Calculated properties

formula  system  functional  remark  result
clean (110) surface of molybdenum  surface Mo atom (bonded to 10 Mo, and to N of the adsorbate; 0.1 Å above the adsorbate-free surface's top heavy atom) beside intact adsorbed HNEtMe, coverage 0.89 per nm²  PBEsol ΔSCF on r2SCAN+rVV10 geometries  its lab check passed, but had no case like this  core-level Mo 3d5/2 binding energy (from the Fermi level, calibrated to one measured line) 227.81 eV; core-level Mo 3d5/2 binding-energy shift (relative to the substrate's own line) -0.08 eV
gallium phosphide (GaP)  As interstitial  r2SCAN with HSE06 band edges  a lower state may be missing; a further charge may be stable; the guest may have taken a host atom's site  lowest stable charge -1 e
Si-O bond-breaking step in wet etching of SiO2 (modeled by the Si(OSiH3)(OH)2-OSiH3 cluster) by liquid water  no further explicit waters, etchant at 1 mol/L, associative path  ωB97M-V/C-PCM//B3LYP-D4  this method missed its lab check  Gibbs energy of the reactant complex relative to the separated reactants (25 °C) 8.3 kJ/mol; Gibbs energy of the first transition state relative to the separated reactants (Si-O forms, 25 °C) 104.6 kJ/mol; Gibbs energy of the intermediate relative to the separated reactants (adduct, 25 °C) 97.7 kJ/mol; Gibbs energy of the second transition state relative to the separated reactants (Si-O breaks and H transfer, 25 °C) 141.6 kJ/mol; Gibbs energy of the product complex relative to the separated reactants (25 °C) 32.6 kJ/mol
displacement of 2 H2O from aqueous [Ir(H2O)6]³⁺ by one C5H7O2⁻ anion to form [Ir(C5H7O2)(H2O)4]²⁺  ligand, in any protonation state: acetylacetonate  r2SCAN-D4/SMD//B3LYP-D4 with 12 explicit outer waters  the same calculation in ωB97M-V/SMD missed its lab check; the method's mean absolute error on like measurements is 2.9 log units  log10 of the binding constant at 25 °C 16.8